{"compound": "V2CrFe", "space_group": "Fm-3m, #225", "method": "PBEsol", "modulus of rigidity [GPa]": 115, "Young's modulus E [GPa]": 299}
{"compound": "SrPb2Sn2", "space_group": "Cmcm, #63", "method": "r2SCAN", "modulus of rigidity [GPa]": 16, "Young's modulus E [GPa]": 43}
{"compound": "PdAlO2", "space_group": "R-3m, #166", "method": "r2SCAN", "modulus of rigidity [GPa]": 103, "Young's modulus E [GPa]": 265}
{"compound": "Ga4Si", "space_group": "I4/m, #87", "method": "PBEsol", "modulus of rigidity [GPa]": 6, "Young's modulus E [GPa]": 18}